- Ge$_3$ZrPtS$_7$ (I4mm): PBEsol heat of formation -0.3 eV per atom
- Au$_2$Th (P6/mmm): MACE-MPA-0 (machine-learned potential) heat of formation -0.7 eV per atom
- NiPd$_3$Si$_8$ (Cmmm): PW91 heat of formation -0.2 eV per atom
- cotunnite-type calcium difluoride: r2SCAN heat of formation -4.2 eV per atom [lab value: CaF2 (Fm-3m): formation enthalpy = -1219.6 kJ/mol, or -4.2134 eV/atom]
- Ti$_2$CN (P3m1): LAK (remark: doubtful: it includes the strain energy of another functional's geometry) heat of formation -1.4 eV per atom
- SnPbCl$_4$ (C2/m): WC (remark: doubtful: it includes the strain energy of another functional's geometry) heat of formation -1.1 eV per atom
- Sn2S3Se (Pm): LDA (remark: doubtful: it includes the strain energy of another functional's geometry) heat of formation -0.5 eV per atom
- CdHg$_2$SeTe$_2$ (I$\bar{4}$m2): SevenNet-l3i5 (machine-learned potential) heat of formation -0.3 eV per atom
- zirconium(IV) sulfide (Pca2$_1$): SCAN (remark: doubtful: it includes the strain energy of another functional's geometry) heat of formation -1.7 eV per atom [lab value: ZrS2 (P-3m1): formation enthalpy = -135.3 kcal/mol (298 K)]
- HfZrO$_4$ (P$\bar{4}$m2): PBE (remark: doubtful: it includes the strain energy of another functional's geometry) heat of formation -3.5 eV per atom
- NbWV2Ge8 (Pmmm): PBE+rVV10L heat of formation -0.2 eV per atom
- TaPtSe4 (P2/m): PET-OMat-S (machine-learned potential) (remark: doubtful: it includes the strain energy of another functional's geometry) heat of formation -0.5 eV per atom
- MgCu4S4Se (R3m): PBEsol heat of formation -0.4 eV per atom
- Nb$_4$Hf$_3$C$_3$N$_4$ (Cm): revTPSS (remark: doubtful: it includes the strain energy of another functional's geometry) heat of formation -1.2 eV per atom
- Zr2SSe3 (P-3m1), P-3m1 order with 12% unlike pairs: LDA (remark: doubtful: it includes the strain energy of another functional's geometry) heat of formation -1.5 eV per atom
- TiHf2NbS8 (Cmm2): r2SCAN heat of formation -1.4 eV per atom
- ScBN$_2$ (R$\bar{3}$m): PBE (remark: doubtful: it includes the strain energy of another functional's geometry) heat of formation -0.2 eV per atom
- Al$_2$NP (P3m1): PET-OMat-S (machine-learned potential) heat of formation -0.7 eV per atom
- Fe$_4$Mn$_{17}$Er$_2$ (I4/mmm): PBE heat of formation 0.2 eV per atom
- NiAs-type titanium(II) telluride: PBEsol heat of formation -0.7 eV per atom
- Ga$_4$PBi$_2$Sb (I$\bar{4}$2m): PBE+D3(BJ) heat of formation -0.1 eV per atom
- SbInSe$_2$Te (R3m): SevenNet-0+D3(BJ) (machine-learned potential) heat of formation -0.3 eV per atom
- Si$_4$Ge$_3$Sn (R3m): SCAN (remark: doubtful: it includes the strain energy of another functional's geometry) heat of formation 0.1 eV per atom
- ZrTiSr$_2$O$_6$ (P4/mmm): SevenNet-0 (machine-learned potential) heat of formation -3.2 eV per atom